Computed values

* ReTcB₄ (P6̄m2, hexagonal): DFT-r2SCAN mean atomic volume 9.0 A^3/atom
* Rh₂Se₃ (Pbcn, orthorhombic): DFT-r2SCAN theoretical VBM–CBM gap 0.00 eV
* Li₅Mn₂O₂F₅ (I4/mmm, tetragonal): r²SCAN+U total magnetic moment per atom 0.00 μ_B/atom
* NaLuOsH₆ (F4̄3m, cubic): r²SCAN+rVV10 formation energy -0.57 eV atom⁻¹
* KNaAu2Te2 (Ibam): DFT-r2SCAN (remark: without LO-TO splitting) maximum zone-center phonon frequency (no LO-TO splitting) 203 cm^-1
* HfVSb (I4/mmm): r²SCAN, from the optical spectrum Drude plasma frequency 2.74 eV
* Ba₂BiSb₂ (Immm, orthorhombic): isotropic Eliashberg theory in PBEsol superconducting transition temperature from isotropic Eliashberg theory 6.5 K
* Zr₂H (Pn3̄m, cubic): DFT-r2SCAN formation energy -0.29 eV atom⁻¹
* Rb₂KCoF₆ (Fm3̄m, cubic), treated as non-magnetic: r²SCAN+U formation energy -2.75 eV atom⁻¹
* B3AsSe6 (Pa-3): DFT-HSE06 theoretical VBM–CBM gap 3.22 eV
* SbOCl (Ama2, orthorhombic): r²SCAN+D4 theoretical lowest direct bandgap 2.91 eV
* CsRb₂Au₃As₂ (R3̄m, rhombohedral): r²SCAN+rVV10 total magnetic moment per atom 0.00 μ_B/atom
* CdZn(SeCN)₄ (I4̄, tetragonal): DFT-r2SCAN (remark: without LO-TO splitting) maximum zone-center phonon frequency (no LO-TO splitting) 2212 cm^-1
* AuBe₁₂ (I4/mmm, tetragonal): DFT-PBE mean atomic volume 8.8 A^3/atom
* Ra2IrH4 (I4/mmm): phonons alone in PBEsol, at 300 K, with spin-orbit coupling phonon-limited electrical resistivity at 300 K including spin-orbit coupling 16.96 μΩ·cm, electron mean free path at 300 K including spin-orbit coupling 19.3 nm
* YBeAl₃ (I4mm, tetragonal): phonons alone in r²SCAN, at 300 K mean free path of conduction electrons at 300 K with the r2SCAN meta-GGA 11.5 nm